DFT results

Within r²SCAN, Ti substituting for Si at the coincidence interface of tetragonal WSi2(110) with Ta-terminated WC-type TaN(0001) (one solute atom per 0.71 nm², matched at 4:9 surface cells, rotated by 0.2°, TaN strained by 3.1% and 2.3%) (remark: not checked against measurements; an idealized interface, with no sites tried inside the TaN; the host has moments that may be an artifact; the conductor would break within itself first) is found to have an E_seg^surf for solute left on TaN after separation (reference: substitutional site in bulk WSi2, negative if bound) of -0.11 eV.
Ti substituting for Si at the coincidence interface of tetragonal WSi2(110) with Ti-terminated TiN(111) (one solute atom per 0.71 nm², matched at 4:9 surface cells, rotated by 0.2°, TiN strained by 1.2% and 0.4%) was studied in r²SCAN (remark: not checked against measurements; an idealized interface, with no sites tried inside the TiN; the conductor would break within itself first), where its E_seg^surf for solute left on TiN after separation (reference: substitutional site in bulk WSi2, negative if bound) equals 0.87 eV.